DFT results

Q: What does r2SCAN+rVV10 give for ordered GeSe0.5Te0.5 in #160 (remark: doubtful: the gap is so narrow that the bands may be inverted)?
A: The m_e* is 0.22 m₀.

Task: estimate the PET-OMat-S (machine-learned potential) result for La2AlSi2 in #71 (remark: without LO-TO splitting).
Answer: highest Γ-point phonon frequency 316 cm^-1